| Formula | Symmetry | Case | experiment | Functional | Calculated electronic band gap [eV] |
|---|---|---|---|---|---|
| Ca5 Ga18 La6 O6 Pd1 S36 | P1, triclinic | - | - | HSE | 2.46 |
| AcO | R-3m | - | - | r2SCAN+rVV10 | 0.00 |
| Co1 Fe2 Nb2 Si1 | Cmcm, orthorhombic | - | - | r²SCAN | 0.00 |
| N3 Ta1 U1 | Pnma, orthorhombic | - | - | HSE | 0.49 |
| Mo24N13 | Pm | - | - | r²SCAN | 0.00 |
| La2 Te3 Th1 | Immm, orthorhombic | - | - | r²SCAN | 0.00 |
| Cs7 Ga9 S16 | P2, monoclinic | - | - | HSE | 3.53 |
| Ni8Zn6Te | P4/mmm | - | - | HSE | 0.00 |
| MgRe2N4 | P63/mmc | - | - | HSE | 1.02 |
| I1 Mo1 Nb1 Te3 | Pmmn, orthorhombic | - | - | HSE | 1.11 |
| Cs1 I1 Sn15 Te15 | P1, triclinic | - | - | r2SCAN+rVV10 | 0.45 |
| SrAgAs | F-43m | - | - | GGA-PBEsol | 0.00 |
| SiO2 | C2 | - | SiO2 (quartz, P3121): band gap = 9.0 eV (approximate) | HSE | 7.69 |
| Ge1 O3 Rb2 | Cmc2_1, orthorhombic | no spin | - | HSE | 4.60 |
| Na5InO4 | Pmmn | - | - | HSE | 3.32 |
| Na2 O7 Sn2 Zr1 | P-1, triclinic | - | - | HSE | 4.62 |